DFT results

r²SCAN predicts that Y$_{2}$PdIn$_{3}$ [Pmm2, No. 25] has a minimum palladium–indium bond distance d$_{min}$ of 2.69 Å, a shortest In–In distance of 2.83 Å, a minimum yttrium–palladium bond distance d$_{min}$ of 3.10 Å and a minimum yttrium–indium bond distance d$_{min}$ of 3.14 Å. r²SCAN predicts that ScTiIrCu [F$\bar{4}$3m, No. 216] has a minimum scandium–copper bond distance d$_{min}$ of 2.73 Å, a minimum scandium–iridium bond distance d$_{min}$ of 2.73 Å and a minimum titanium–iridium bond distance d$_{min}$ of 2.73 Å. r²SCAN predicts that Nb$_{7}$Mn$_{6}$ [R$\bar{3}$m, No. 166] has a shortest Mn–Mn distance of 2.47 Å, a shortest Nb–Nb distance of 2.51 Å and a minimum niobium–manganese bond distance d$_{min}$ of 2.60 Å. r²SCAN predicts that YNi$_{5}$Al$_{7}$ [Imm2, No. 44] has a minimum nickel–aluminum bond distance d$_{min}$ of 2.42 Å, a shortest Al–Al distance of 2.64 Å and a minimum yttrium–aluminum bond distance d$_{min}$ of 2.84 Å. r²SCAN gives BeCrCm$_{3}$S$_{7}$ [P6$_{3}$, No. 173] a minimum beryllium–sulfur bond distance d$_{min}$ of 2.11 Å, a minimum chromium–sulfur bond distance d$_{min}$ of 2.40 Å and a closest curium–sulfur separation of 2.71 Å. r²SCAN gives CaIn6 [P4/nbm] a shortest In–In distance of 2.78 Å and a minimum calcium–indium bond distance d$_{min}$ of 3.44 Å. r2SCAN+rVV10 gives Ba2Zn2As3 [C2/m] a shortest As–As distance of 2.49 Å, a minimum zinc–arsenic bond distance d$_{min}$ of 2.52 Å and a minimum barium–arsenic bond distance d$_{min}$ of 3.18 Å. r²SCAN predicts that ordered ScIn$_{0.2}$Ga$_{0.8}$ [P4/mmm, No. 123] has a minimum scandium–gallium bond distance d$_{min}$ of 2.89 Å and a minimum scandium–indium bond distance d$_{min}$ of 3.09 Å.